DFT results

Formula & Space group & System & Functional & Remark & Result \\
\hline
alpha-quartz silicon dioxide & P3$_{2}$21, #154 & complex formed by a missing O atom and a Ge dopant on a Si site, charge -1, spin 1/2, about C1 symmetry, nucleus: O with 2 Si at 1.60 to 1.64 Å, 3.71 Å from the atom with the most spin & hybrid DFT (HSE06) & a lower, rearranged state exists & net p spin on the atom (in its PAW sphere) 0.040 electrons \\
amorphous oxide of Ga and Zn in the atomic ratio 1:5 & - & Zn atom (bonded to 4 O; 3.57 Å from the defect) at an O vacancy (charge +2; the missing O was bonded to 4 Zn; nearest metals Zn at 1.9 Å, Zn at 2.4 Å, Zn at 2.7 Å, Zn at 2.8 Å and Ga at 3.1 Å) & HSE06 on r2SCAN geometries & such values missed their lab check; a learned potential made the glass; includes a lasting rearrangement of the glass & quadrupole coupling C_Q of ⁶⁷Zn 13.9 MHz \\
gas-phase dissociative electron attachment e⁻ + Ru(CO)3(tBu-dad) → Ru(CO)3 + tBu-dad⁻ & - & tBu-dad: 1,4-di-tert-butyl-1,4-diazabutadiene & r2SCAN-D4//ωB97X-D3(BJ) & not checked against measurements & thermochemical threshold energy at 0 K 2.53 eV \\
N on O's site in amorphous InGaZnO4 of low density (5.53 g/cm³) & - & at an O site originally bonded to Ga at 1.86 Å, Zn at 1.96 Å, In at 2.11 Å & DFT (r2SCAN) & a learned potential made the glass; not checked against measurements, and a related check on crystals missed; one site in one model & reaction energy of filling the O vacancy (negative if favourable) (from ½N2, charge 0 when empty and -1 when filled, Fermi level at the conduction band minimum) 0.19 eV; reaction energy of filling the O vacancy (negative if favourable) (from ½N2, charge +2 when empty and -1 when filled, Fermi level at the conduction band minimum) 0.42 eV \\
the reaction SiI2OC(CH3)(CHC(CH3)(O))* → acac* + SiI2* on Si-terminated NiSi2(111) & - & acac: acetylacetonate & harmonic transition-state theory on optB88-vdW//rev-vdW-DF2 & the same calculation in rev-vdW-DF2 missed its lab check on barriers; a reactant or product has no intact minimum; further bonds break past the saddle & log10 of the forward rate constant in s⁻¹ (200 °C) -0.6; log10 of the forward rate constant in s⁻¹ (300 °C) 2.1; log10 of the forward rate constant in s⁻¹ (400 °C) 3.9 \\
AlN(0001), with NH2 on three in four of the top Al atoms and NH3 on the rest & - & MoOCl4 adsorbed, 1.00 nm² cell, gas at 10 Pa & transition-state theory on r2SCAN+rVV10 & not checked against measurements; an electron probably moves on adsorption; the adsorbed molecule is an ion; the polar slab has an unscreened field & log10 of the equilibrium fractional coverage by the intact molecule, ignoring reactions (250 °C) -5.2 \\
wurtzite zinc(II) oxide & P6$_{3}$mc, #186 & Er dopant on a Zn site, +1 charge state, excluding phonon scattering by free carriers, isotropic average & PBEsol (partly with r2SCAN force constants) + T-matrix and Boltzmann transport & the same calculation in r2SCAN missed its lab check on dopants that give free carriers; the defect's scattering is probably a little low & threshold defect concentration (lowering the lattice thermal conductivity at 300 K by 10%) 7e+18 cm⁻³; threshold defect concentration (lowering the lattice thermal conductivity at 300 K by 50%) 1.5e+20 cm⁻³ \\
clean p(2×2)-reconstructed Ge(100) surface with asymmetric dimers & - & band of the Hf-Cl stretch of Cl bonded to Hf (2 modes per cell) at the reacting site after the step HfCl4 → HfCl3* + Cl*, simulation cell of 1.3 nm² & r2SCAN+rVV10 & the product may have lower forms & harmonic wavenumber of the band's lowest mode 381 cm-1; harmonic wavenumber of the band's highest mode 397 cm-1; harmonic wavenumber (as seen by a field normal to the surface) 396 cm-1; harmonic wavenumber (as seen by a field parallel to the surface) 382 cm-1 \\
the reactant complex of the gas-phase protolysis Zn(C2H5)2 + (CH3)2NNH2 → Zn(CH3N(CH3)NH)(C2H5) + C2H6 & - & singlet & ωB97X-D3(BJ) & - & H-C distance (bond that the reaction forms) 2.51 Å; H-C Mayer bond order (bond that the reaction forms) 0.02 \\
wurtzite GaN co-doped with Mg (25% of cation sites) and Nb (12.5% of cation sites) & - & stress-free, single Ga$_{30}$Mg$_{12}$Nb$_{6}$N$_{48}$ special quasirandom structure, collective polarization reversal through the hexagonal-BN-like intermediate & r2SCAN+rVV10 & - & volume per cation site (at the transition state) 22.83 Å³; c/a ratio (at the transition state) 1.323; computed band gap (at the transition state) 1.28 eV \\
Ru (0001), bare & - & inhibitor layer of 1-hexyne (bound by BuCCH → C6H9* + ½ H2), supercell area of 1.57 nm² & optB88-vdW//r2SCAN+rVV10 & r2SCAN+rVV10 missed its lab check on layers' densities and losses & saturation coverage (until sites run out or further molecules gain over 2.0 eV less than the first) 6.3 molecules per nm² \\
gas-phase reaction BiCl2(NEt2) → BiCl2 + NEt2 & - & - & ωB97M-V//PBE0-D3(BJ) & not checked against measurements & bond dissociation enthalpy at 298 K 180.8 kJ/mol; Gibbs energy of reaction at 298 K and 1 bar 124 kJ/mol; Gibbs energy of reaction at 500 K and 1 bar 85 kJ/mol; Gibbs energy of reaction at 700 K and 1 bar 46 kJ/mol \\
2×1 reconstruction of Si(100) with one OH and one H coadsorbed on each dimer and OH at the same end of every dimer in a row & - & reaction O-H* + HfCl4 → O-HfCl3* + HCl, surface cell area 1.18 nm², p = 10 Pa & transition-state theory on rev-vdW-DF2//r2SCAN+rVV10 & this method missed its lab check on sticking probabilities & log10 of the net rate per site in s⁻¹, ignoring competing reactions (150 °C) 3.9; log10 of the net rate per site in s⁻¹, ignoring competing reactions (250 °C) 3.2; log10 of the net rate per site in s⁻¹, ignoring competing reactions (350 °C) 2.6; log10 of the net rate per site in s⁻¹, ignoring competing reactions (450 °C) 2.1 \\
o-hafnia & Pca2$_{1}$, #29 & Si dopant on a Hf site & DD-RSH-CAM & this charge state isn't settled & distance from the Si atom to its nearest neighbour, O (charge 0) 1.74 Å; displacement of the Si atom from the lattice site (charge 0) 0.26 Å; distance from the Si atom to its nearest neighbour, O (charge -1) 1.66 Å; displacement of the Si atom from the lattice site (charge -1) 0.64 Å; distance from the Si atom to its nearest neighbour, O (charge -2) 1.73 Å; displacement of the Si atom from the lattice site (charge -2) 0.52 Å \\
amorphous phase of In-Ga-Zn-O with 1:3:6 cation stoichiometry & - & O atom (bonded to 1 In, 1 Ga and 2 Zn at 1.87 to 2.22 Å), no defects, quench #4 & DFT (r2SCAN) & such values missed their lab check; a learned potential made the glass & quadrupole coupling C_Q of ¹⁷O 2.15 MHz; field-gradient asymmetry η 0.08 \\
gaseous SnHI3 & - & name: hydridotriiodotin & ωB97M-V without VV10//ωB97X-D3(BJ) & - & dipole moment 0.97 D \\
ScPtGa & Pnma, #62 & after r2SCAN structural relaxation, unit cell with b < a < c & r2SCAN + Boltzmann transport with a constant relaxation time & this method missed its lab check on Hall coefficients for a constant mean free path; a component's sign depends on the scattering that is assumed; so anisotropic that a polycrystal's value can lie far from the mean & ordinary weak-field Hall coefficient at 295 K (negative if electron-like) (field along a) 5.48 ×10⁻¹⁰ m³/C; ordinary weak-field Hall coefficient at 295 K (negative if electron-like) (field along b) 1.84 ×10⁻¹⁰ m³/C; ordinary weak-field Hall coefficient at 295 K (negative if electron-like) (field along c) 1.08 ×10⁻¹⁰ m³/C; ordinary weak-field Hall coefficient at 295 K (negative if electron-like) (averaged over directions) 2.80 ×10⁻¹⁰ m³/C \\
V_O near the a-Al$_{2}$O$_{3}$/β-Ga$_{2}$O$_{3}$($\bar{2}$01) interface & - & 1.1 Å into the amorphous Al2O3 from interface 1, total charge +1, reaction: H in the O vacancy → the vacancy + H on a nearby anion & r2SCAN + harmonic transition-state theory & one path at one site in one model; only H's modes are counted; no tunnelling; not checked against measurements & kinetic isotope effect on the forward rate, hydrogen over deuterium (at 125 °C) 1.8; kinetic isotope effect on the forward rate, hydrogen over deuterium (at 400 °C) 1.6 \\
pair of neutral Ti and Pd atoms in vacuum & - & lowest state identified, atoms colliding head-on, vs. initial relative kinetic energy & scalar-relativistic LDA & not checked against measurements & distance of closest approach (at 1000 eV) 0.594 Å; distance of closest approach (at 3000 eV) 0.409 Å \\
the aqueous cleavage of the Si-O bond of Si(OSiH3)(CH3)2-OSiH3 (a cluster model of a low-k organosilicate) by HF & - & 3 further explicit waters, etchant at 1 mol/L, associative path & ωB97M-V/SMD//B3LYP-D4 & this method missed its lab check & Gibbs energy of the reactant complex relative to the separated reactants (25 °C) 30.1 kJ/mol; Gibbs energy of the first transition state relative to the separated reactants (Si-F forms and 2 H transfers, 25 °C) 87.8 kJ/mol; Gibbs energy of the intermediate relative to the separated reactants (adduct, 25 °C) 80.5 kJ/mol; Gibbs energy of the second transition state relative to the separated reactants (Si-O breaks and 2 H transfers, 25 °C) 89.6 kJ/mol; Gibbs energy of the product complex relative to the separated reactants (25 °C) 22.1 kJ/mol \\
W(cyclo[CCHCHCHCHCH])(C6H6) adsorbed on W(110) & - & - & optB88-vdW//rev-vdW-DF2 & the same calculation in rev-vdW-DF2 missed its lab check & formation energy (against W(s), CH4(g) and H2(g)) 9.62 eV \\
amorphous form of In$_{2}$O$_{3}$ & - & O atom (bonded to 4 In; 3.01 Å from the defect) at interstitial H (charge -1; as H on metal; nearest metals In at 1.8 Å, In at 2.0 Å, In at 3.1 Å, In at 3.4 Å and In at 3.4 Å) & DFT (r2SCAN) & such values missed their lab check; a learned potential made the glass; usually not the lowest form at this charge; includes a lasting rearrangement of the glass & quadrupole coupling C_Q of ¹⁷O -2.09 MHz; field-gradient asymmetry η 0.49 \\
reaction Co(iPr-amd)* → Co* + iPr-amd* on Co/Si-terminated CoSi(100) & - & iPr-amd: N,N'-diisopropylacetamidinate & r2SCAN+rVV10//rev-vdW-DF2 & the same calculation in rev-vdW-DF2 missed its lab check; the energy of spin polarization is rev-vdW-DF2's; may be too high, as its change with spin is borrowed; DFT didn't follow the whole path; the slab's lower magnetic state isn't used & activation barrier from the adsorbed reactant 1.65 eV \\
asymmetric 48.9° grain boundary (1 -4 0)/(-10 -2 7) (Σ51) in fcc Cu & - & - & r2SCAN + Landauer transport & this method missed its lab check & specific resistance 0.196 fΩ m²; mean electron reflection probability (incident from the (1 -4 0) grain) 17.5 %; mean electron reflection probability (incident from the (-10 -2 7) grain) 19.2 %; Landauer conductance per area 0.9372 ×10¹⁵ S/m² \\
YCuSb$_{2}$ & P4/nmm, #129 & r2SCAN-relaxed structure & HSE06 + Boltzmann transport with a constant relaxation time & the same calculation in r2SCAN missed its lab check on Hall coefficients for a constant mean free path; the mean Hall coefficient's sign depends on the scattering that is assumed; so anisotropic that a polycrystal's value can lie far from the mean & ordinary weak-field Hall coefficient at 295 K (negative if electron-like) (field along a) -7.11 ×10⁻¹⁰ m³/C; ordinary weak-field Hall coefficient at 295 K (negative if electron-like) (field along c) 0.888 ×10⁻¹⁰ m³/C; ordinary weak-field Hall coefficient at 295 K (negative if electron-like) (averaged over directions) -4.45 ×10⁻¹⁰ m³/C \\
gaseous InMe2(OiPr) & - & name: isopropoxodimethylindium & ωB97M-V//ωB97X-D3(BJ) & - & O 2p share of the orbital emptied by vertical ionization 73 %; C 2p share of the orbital emptied by vertical ionization 12 %; H 1s share of the orbital emptied by vertical ionization 8 %; root-mean-square radius of the orbital emptied by vertical ionization 1.4 Å \\
the aqueous cleavage of the Ge-N bond of Ge(OH)3-NHGeH3 (a cluster model of germanium oxynitride) by F⁻ & - & 3 further explicit waters, etchant at 1 mol/L, associative path & ωB97M-V/C-PCM//B3LYP-D4 & this method missed its lab check & Gibbs energy of the fourth transition state relative to the separated reactants (Ge-N breaks, 25 °C) 44.3 kJ/mol; Gibbs energy of the product complex relative to the separated reactants (25 °C) 6.8 kJ/mol \\
SnSe$_{2}$ monolayer supported on a polar α-In$_{2}$Se$_{3}$-like In$_{2}$S$_{3}$ monolayer & - & 1×1/1×1 stacking, polar layer strained to match, polarization pointing toward SnSe$_{2}$ on its tetrahedral side & rev-vdW-DF2 & not checked against measurements & interlayer binding energy 16.67 meV/Å²; interlayer spacing between the facing atomic planes 2.980 Å; electrostatic potential step (vacuum above minus below) 1.407 V \\
a single Mo adatom on one layer of pseudomorphic Ta on Mo(110) & - & - & r2SCAN+rVV10 & this method missed its lab check on metal adatoms; the added element's arrangement is assumed & adsorption energy from the free atom (negative if bound) -4.279 eV \\
the reaction MoCl5(g) + 13/12 Si3H8(g) → MoSi2(s) + 5/4 SiCl4(g) + 13/3 H2(g) & - & - & RPBE//rev-vdW-DF2 & this method missed its lab check, putting depositions too far uphill & electronic reaction energy -4.57 eV; reaction free energy with each gas at 1 bar (200 °C) -6.11 eV; reaction free energy with each gas at 1 bar (300 °C) -6.39 eV; reaction free energy with each gas at 1 bar (400 °C) -6.68 eV \\
reaction Ta(N(CH3)2)3(NH)* → Ta(N(CH3)2)3* + NH* on N-terminated ε-TaN(10-11) & - & - & harmonic transition-state theory on RPBE//rev-vdW-DF2 & the saddle has no imaginary mode on a rigid slab & log10 of the forward rate constant in s⁻¹ (200 °C) -1.3; log10 of the forward rate constant in s⁻¹ (300 °C) 1.1; log10 of the forward rate constant in s⁻¹ (400 °C) 2.7; log10 of the backward rate constant in s⁻¹ (300 °C, per site at unit coverages) 0.7 \\
titanium disilicide & Fddd, #70 & vacancy-assisted In migration, substitutional on the Si site, paired with a Si vacancy, a < b < c setting, chemical potentials limited by the elemental phases or spontaneous vacancy formation, competing compounds neglected & RPBE on r2SCAN geometries & the same calculation in r2SCAN missed its lab check; diffusion in real samples may be far faster & activation energy of diffusion with equilibrium vacancies (Ti-rich) 2.03 eV; activation energy of diffusion with equilibrium vacancies (Si-rich) 2.81 eV \\